{"compound": "SnHgBe2Te4", "space_group": "P3m1", "method": "PET-MAD-S 1.6 (machine-learned potential)", "C11 [GPa]": 56.48, "C12 [GPa]": 23.49, "C13 [GPa]": 24.12, "C33 [GPa]": 76.63, "C44 [GPa]": -13.76}
{"compound": "Co2FeIn4", "space_group": "I4/mmm, tetragonal", "method": "r²SCAN", "magnetic moment per atom [μ_B/atom]": 0.66}